| Crystal | Space group | Case | Method | Remark | Result |
|---|---|---|---|---|---|
| BeAg2GeSe4 | Aem2 | - | r2SCAN | - | calculated band gap 0.00 eV |
| Sn2SSe | - | freestanding sheet | r2SCAN | doubtful: it relaxed to a cell whose proportions differ from the given one's by over 8% | lowest optical phonon frequency at Γ (imaginary shown as negative) 61.02 1/cm |
| InB2N3 | P63/m | - | optB88-vdW | - | hole effective mass (harmonic mean over directions) 1.664 m0 |
| C12H12As2S2 | P-1 | at 3 GPa | HSE06+D3 | - | electron effective mass m* 0.99 m0 |